Calculated properties

1. HfO<sub>2</sub>(−111) (baddeleyite structure) with a Ta(110) overlayer: r2SCAN+rVV10 (remark: this method failed a lab check: a work of adhesion's change between two substrates) work of separation W<sub>sep</sub> 2.06 J/m², effective work of adhesion min(W<sub>sep</sub>, 2γ_metal) 2.06 J/m², equilibrium wetting angle θ<sub>eq</sub> 106 °
2. tetragonal Zr<sub>3</sub>Te(101)/cubic C(110) junction, coincidence cell 2: r2SCAN+rVV10 minimum atom–atom distance between film and substrate 2.12 Å
3. triclinic PbHg<sub>3</sub>CdZn<sub>4</sub>Sn<sub>3</sub>O<sub>16</sub> (space group P1, no. 1), carriers: electrons: HSE06 minimum vertical separation between the two lowest conduction bands near the CBM (HSE06, up to 5 eV) 2.68 eV
4. cubic BaF<sub>2</sub>(110)/tetragonal AgAlSe<sub>2</sub>(103) junction, coincidence cell 3: r2SCAN+rVV10 work of separation W<sub>sep</sub> 0.414 J/m², minimum atom–atom distance between film and substrate 1.72 Å, interfacial dipole -1.35 eV
5. cubic NaCl(100)/hexagonal CaIn<sub>2</sub>P<sub>2</sub>(10-12) junction: r2SCAN+rVV10 work of separation W<sub>sep</sub> 0.411 J/m², minimum atom–atom distance between film and substrate 2.77 Å, interfacial dipole -1.54 eV
6. TiSi<sub>2</sub>(111) (Fddd)/trigonal SiO<sub>2</sub>(01-11) junction: r2SCAN+rVV10 minimum atom–atom distance between film and substrate 1.64 Å
7. C11b TaNi<sub>2</sub>(001)/hexagonal AlN(10-10) junction: r2SCAN+rVV10 minimum atom–atom distance between film and substrate 1.90 Å, interfacial dipole 0.999 eV
8. tetragonal LiHf<sub>3</sub>Re<sub>2</sub> (space group P4/mmm, no. 123): r²SCAN shear modulus of elasticity 56 GPa, Young's modulus E 139 GPa
9. cubic Ir(100)/orthorhombic TiSi(001) junction, coincidence cell 2: r2SCAN+rVV10 work of separation W<sub>sep</sub> 4.79 J/m², minimum atom–atom distance between film and substrate 2.31 Å, work function difference (Ir minus TiSi) 1.76 eV
10. cubic NaCl(100)/tetragonal MgAs<sub>4</sub>(101): r2SCAN+rVV10 with HSE06 band edges valence band lineup (NaCl measured from MgAs<sub>4</sub>) -3.75 eV, conduction band lineup (NaCl measured from MgAs<sub>4</sub>) 1.53 eV
11. F-43m ZnS(110) on F-43m BN(100), fit 2: r2SCAN+rVV10 with HSE06 band edges valence band lineup (ZnS measured from BN) 0.268 eV, conduction band lineup (ZnS measured from BN) -2.12 eV
12. PtO<sub>2</sub>/MoSi<sub>2</sub>N<sub>4</sub> bilayer: r2SCAN+rVV10 adhesion energy 20.2 meV Å⁻², interface spacing 2.85 Å, interfacial dipole 0.146 eV